{"compound": "Au3BS3", "space_group": "P-3m1", "system": "(20-21) surface", "method": "r2SCAN+rVV10", "surface energy γ [J/m^2]": 0.2}
{"compound": "RuOs2Al2Ge3", "space_group": "P-4n2", "system": "(103) surface", "method": "r2SCAN", "remark": "may be polar", "surface energy γ [J/m^2]": 1.9}
{"compound": "(011)-oriented Pd4Pt16As5Se11 surface", "space_group": "P1, triclinic", "method": "r2SCAN", "surface energy γ [J/m^2]": 1.0}
{"compound": "Nb4SiC3", "space_group": "P63/mmc", "system": "(10-10) surface", "method": "r2SCAN", "surface energy γ [J/m^2]": 2.0}
{"compound": "(100)-oriented tetragonal SrTiO3 surface", "method": "r2SCAN+rVV10", "surface energy γ [J/m^2]": 1.4}
{"compound": "V2C", "space_group": "Pnma", "system": "(201) surface", "method": "r2SCAN", "surface energy γ [J/m^2]": 3.2}
{"compound": "(100)-oriented MgCr2O4 surface", "space_group": "Fd-3m, cubic", "method": "r2SCAN+U", "surface energy γ [J/m^2]": 1.6}
{"compound": "(010)-oriented ordered TlSe0.5S0.5 surface", "space_group": "Fmmm, orthorhombic", "method": "r2SCAN+rVV10", "surface energy γ [J/m^2]": 0.3}
{"compound": "(116)-oriented SrNi2P2 surface", "space_group": "I4/mmm, tetragonal", "system": "no spin", "method": "r2SCAN", "surface energy γ [J/m^2]": 0.9}
{"compound": "(10-10)-oriented LiAlP2S6 surface", "space_group": "P-31c, trigonal", "method": "r2SCAN+rVV10", "surface energy γ [J/m^2]": 0.4}
{"compound": "(101)-oriented Na2ZnSn4Ge surface", "space_group": "I-42d, tetragonal", "method": "r2SCAN", "remark": "perhaps lowered by a distortion", "surface energy γ [J/m^2]": 0.6}
{"compound": "(113)-oriented Ir2Al3 surface", "space_group": "P-4c2, tetragonal", "method": "r2SCAN", "surface energy γ [J/m^2]": 1.6}